DFT results

## orthorhombic strontium scandium oxide (SrSc4O6) (space group Cmcm)
r²SCAN results
rigidity modulus: 86 GPa
elastic modulus: 219 GPa